Simulation summary

HISS gives C-for-O substitution with extra H near the interface of a-SiO₂ capping a-InGaZnO₄ (model 2) (a-InGaZnO₄ side of interface 1, d = 1.9 Å) (remark: one site in one model; the glass itself may hold the carrier; the passivant doesn't stay bonded at the defect; includes a wider rearrangement of the stack; an unsure charge correction; its depth differs with its charge; the same calculation in HSE06 missed its lab check) an ε(+7/-1) − E_VBM, a-InGaZnO₄ of 3.40 eV. HISS predicts that near-interfacial Cl_i defect in an a-Al₂O₃/a-InGaZnO₄ stack (within the a-InGaZnO₄ film, 0.9 Å away from interface no. 1, (1 Ga, 1 Zn)-coordinated at net charge +1, (1 Ga, 1 Zn)-coordinated at net charge -1) (remark: one site in one model; a metastable level in HSE06; the glass itself may hold the carrier; includes a wider rearrangement of the stack; the defect moves or rebonds away from this site; not converged with the cell's size; the same calculation in HSE06 missed its lab check) has an ε(0/-1) − E_VBM, a-InGaZnO₄ of 0.90 eV.